First-principles data

At the GGA-PBEsol level, FeAcLiH6 in P3m1 (-1.5% strain applied along the [0001] axis) shows an average electron effective mass of 0.84 m₀.
According to r²SCAN, KRbC2O2 in Cmcm has an average electron effective mass of 0.64 m₀.
According to GGA-PBEsol, Rb3CoH6 in Fm-3m (+2.4% biaxial strain in the (111) plane, other dimensions held) has an average electron effective mass of 0.68 m₀.
At the BEEF-vdW level, C6Cl6 in P21/c shows an average electron effective mass of 0.79 m₀.
According to HSE06+D3, AlGa3TeSe3 in P3m1 (at 2 GPa) has an average electron effective mass of 0.41 m₀.
According to HISS+SOC, IAtCl2 in P-1 has an average electron effective mass of 1.05 m₀.
At the r2SCAN+rVV10 level, C5H8Se3 in C2/c shows an average electron effective mass of 2.66 m₀.
According to GGA-PBEsol, Li14P2N6O3 in P-3 (biaxial ε_∥ = +2.4%, (0001) plane) has an average electron effective mass of 0.61 m₀.
At the HSE level, BaSr5O6 in C2/m (remark: doubtful) shows an average electron effective mass of 0.50 m₀.
At the GGA-PBEsol level, Ge2N2O in Cmc21 (-2% strain applied along the [010] axis) shows an average electron effective mass of 0.32 m₀.
At the HSE level, Ga2ZnO4 spinel (biaxial ε_∥ = +1%, (001) plane) shows an average electron effective mass of 0.27 m₀.
At the GGA-PBEsol level, CoBaNaH6 in F-43m shows an average electron effective mass of 0.93 m₀.